Computed values

We ran AM05 on Ti₃RuNiCu [P4mm] and found that its calculated energy band gap is 0.00 eV.
When SnS3 [P4/mmm] is calculated with PET-OMat-S (machine-learned potential), the atomic volume is 20.9 Å^3/atom.
We ran hybrid DFT (HSE06) on Sr₃Sc₂Cu₂O₅Te₂ [I4/mmm] and found that its calculated energy band gap is 2.76 eV.
When MgCd₂Sn [P4/mmm] is calculated with hybrid DFT (HSE06) (remark: doubtful), the Fermi velocity averaged over the Fermi surface is 12.01 10⁵ m/s.
We ran N12-SX on Ru2Ge3 [P-4c2] (-1.5% biaxial strain in the (001) plane) and found that its calculated smallest valence-to-conduction band gap at the same k-point is 1.121 eV. In experiments on unstrained Ru2Ge3 (tetragonal high-temperature phase, P-4c2), the band gap is 0.34 eV (high-temperature phase, gap derived from resistivity, resistivity vs temperature).
When NbCuAg [P63/mmc] is calculated with vdW-DF, the heat of formation is 0.19 eV/atom.
When MgTe [R3m] is calculated with DFT (PBEsol) (remark: without LO-TO splitting), the top zone-centre optical mode is 274 1/cm.
We ran DFT (r2SCAN) on Na₂ScInI₆ [R3] and found that its electron effective mass m* is 1.29 m_e.